Computed values

C24H30Cl2N2O6 [#2]; r2SCAN+rVV10; electron effective mass along a direction 4° from [100]: 1.8 m_0; me* at 5° from [1−1−1]: 10 m_0; conduction-band effective mass 25° off the ac-plane normal: 28 m_0